Computed values

According to r2SCAN+rVV10, the AlN(0001) surface precovered with 3/4 ML NH₂ and 1/4 ML NH₃ atop Al, with 4.0 HF per nm² then adsorbed (surface unit cell of 1.00 nm²) (remark: from a provisional projection; the polar slab has an unscreened field) has a F-Al ICOHP (avg.), added F attached to 1 Al of -7.10 eV and an avg. F-Al bond order from ICOBI, added F on 1 Al of 0.54. At the r2SCAN+rVV10 level, rearranged OH-terminated amorphous Al₂O₃ with 5.4 OH/nm² replaced by F (surface unit cell of 1.11 nm²) (remark: a rebuilt layer, which a real surface needn't reach; from a provisional projection; one patch of a glass that a learned potential made) shows a F-Al ICOHP (avg.), added F attached to 1 Al of -7.16 eV and an avg. F-Al bond order from ICOBI, added F on 1 Al of 0.57.